Computed values

Formula & Space group & Functional & Remark & Result \\
\hline
AgPdF6 & Cc & r2SCAN and HSE06 & signs depend on the cell's orientation & piezo constant e31 0.01 C/m2; piezo constant e32 0.01 C/m2; piezo constant e33 0.01 C/m2; piezo constant e35 -0.06 C/m2 \\
BaRh2Sn2 & I4/mmm & r²SCAN & - & ρ (I ∥ a) at 300 K 34 μΩ-cm; c-axis resistivity at 300 K 15 μΩ-cm \\